## Ba2SrI6 in P-3
HSE06 hybrid DFT results
theoretical least direct gap: 4.58 eV

## Lu2PaS4 in P2/m, monoclinic, no spin
r2SCAN meta-GGA results
theoretical band gap: 0.00 eV

## LiTiVO4 in Imma, orthorhombic
r2SCAN+U results
volume: 10.5 Å³ per atom

## RuP4H4 in C2/c, monoclinic
r2SCAN meta-GGA results
density: 3.38 g/cm³
energy above competing phases: 49 meV/atom
cohesive energy: 3.49 eV/atom

## Mg3Ni2Cu3Sb3 in P3m1
r2SCAN meta-GGA results
net magnetic moment: 0.00 μB per atom

## Tl2CuMnCl6 in P4/mnc, tetragonal
r2SCAN+U results
volume: 24.4 Å³ per atom

## NaB2F7 in C2, monoclinic
r2SCAN meta-GGA results
shear modulus: 9 GPa
Young's modulus: 23 GPa

## Tl2BiTe in I4/mcm
r2SCAN meta-GGA results
volume: 32.7 Å³ per atom